First-principles data

Calculations on the etch step *TaO + *F → TaOF(g) (the Ta is an adatom, and takes F from the terrace) on Ta(110) bearing 3.3 terrace F per nm² (in-plane supercell area: 1.23 nm2) with r2SCAN+rVV10 yield a ΔZPE‡ of -0.01 eV and a zero-point contribution to ΔE_rxn to the separated products of -0.02 eV.
Calculations on the reaction SiH2Cl2(g) + H* → SiH2Cl* + HCl(g) (exchange with a surface group; the molecule's Cl atom bonds to the surface group's H atom, and the rest of the molecule stays on the surface) at a surface N atom on AlN (000-1) surface, H-covered (H atop 3 of 4 outermost atoms, 1.00 nm² lateral cell) with r2SCAN+rVV10 yield a ZPVE correction to ΔE‡ referenced to the adsorbed reactants of -0.18 eV, a ZPE(TS) − ZPE(separated reactants) of -0.13 eV, a ZPE correction to the pre-reaction adsorption energy of 0.05 eV and a zero-point energy correction to the reaction energy (separated reactants to separated products) of -0.12 eV.
With r2SCAN+rVV10, we obtain for the reaction O-Hf(NEtMe)3* + AcOH → O-Hf(NEtMe)2(OAc)* + HNEtMe (co-reactant's ligand exchange; following O-H* + Hf(NEtMe)4 → O-Hf(NEtMe)3* + HNEtMe; the grafted Hf is bonded to one O and one OH of the surface) on α-cristobalite SiO2(101) with 4.9 single silanols per nm² (1.63 nm² cell) (remark: the saddle may be that of another motion) a zero-point vibrational contribution to the activation energy out of the adsorbed precursor state of -0.01 eV.
Calculations on the reaction Me* → CH2* + H* (ligand's decomposition on a metal; following CH4 → Me* + H) on bare W(110) (1.13 nm² cell) with r2SCAN+rVV10 yield a zero-point energy difference between transition state and initial state of -0.15 eV and a ZPE correction to the reaction energy of -0.13 eV.
With r2SCAN+rVV10, we obtain for the reaction GeH3SiH3(g) + H* → SiH3* + GeH4(g) (exchange with a surface group; the two bonds swap partners) at a surface Ge atom on H-terminated Ge(110) (1.36 nm² simulation cell) a zero-point vibrational contribution to the activation energy out of the adsorbed precursor state of -0.05 eV, a ZPE correction to the apparent activation barrier, measured from the separated reactants of -0.03 eV, a ZPE correction to the adsorption energy of the unreacted adsorbed state of 0.02 eV and a zero-point energy correction to the reaction energy from the separated reactants to the separated products of 0.00 eV.
Calculations on the ligand transfer F* + Si(CH3)3(NMe2) → NMe2* + SiF(CH3)3, which hands NMe2 to a top In atom (originally bonded to 3 O and 3 F) on bixbyite-structure In2O3(111) fluorinated to 3.4 F per nm² (in-plane supercell area: 1.78 nm2) with r2SCAN+rVV10 (remark: the reagent may bind far more strongly at the surface's O) yield a ZPE correction to E_a (from the adsorbed state) of -0.01 eV and a ZPE correction to the adsorption energy before reaction of 0 eV.
With r2SCAN+rVV10, we obtain for the etch step NF3(g) → F (on 1 Ni) + NF2 (on 1 Ni) (NF3 breaking its N-F bond) on bare NiO(100) (1.38 nm² cell) (remark: no Hubbard U) a ZPE correction to E_a (from the adsorbed state) of -0.05 eV, a zero-point vibrational energy correction to the TS energy, with separated reactants as the zero of energy of -0.02 eV, a ZPE correction to the adsorption energy before reaction of 0.03 eV and a zero-point contribution to the reaction energy, referenced to the separated reactants and taken to the product of -0.02 eV.
With r2SCAN+rVV10, we obtain for the reaction O-H* + O-Ti(NMe2)3* → (O)2Ti(NMe2)2* + HNMe2 (later ligand exchange; following O-H* + Ti(NMe2)4 → O-Ti(NMe2)3* + HNMe2; the grafted Ti is bonded to one O of the surface) on dimerized silicon (100)-(2×1) whose dimers each carry one hydrogen atom and one OH group, the latter always on the same side of the row (computational cell spanning 1.18 nm^2) (remark: the saddle covers only part of the step) a ZPE correction to the forward activation energy of 0.05 eV.